Simulation summary

r2SCAN+SOC gives CeFe2Mg3 (space group P6/mmm) (remark: doubtful) a magnetic moment of 0.0 μB per atom.

DFT-LDA gives V3Co4Si (space group Pmmm) a magnetic moment of 0.7 μB per atom.

DFT-LDA predicts that Fe2Pd3Ni3 (space group Pmmm) (-1% biaxial strain in the (001) plane) has a magnetic moment of 1.1 μB per atom.

r2SCAN meta-GGA predicts that BaNiBiO6 (space group P312) has a magnetic moment of 0.1 μB per atom.

DFT (PBEsol) predicts that Rh3Ni7 (space group C2/m) ((100) biaxial strain, ε = -2%) (remark: doubtful) has a magnetic moment of 0.5 μB per atom.

HSE06 hybrid DFT predicts that Mn2PtPdNi2 (space group P4/mmm) (pressurized to 6 GPa) has a magnetic moment of 1.7 μB per atom.

HSE06 hybrid DFT predicts that Fe3Pt12Cu (space group P4/mmm) (remark: not the ground state) has a magnetic moment of 1.0 μB per atom.

DFT (PBEsol) gives ScTi2VO6 (space group R3) (ordering with R3 symmetry, 88% of pairs unlike) a magnetic moment of 0.2 μB per atom.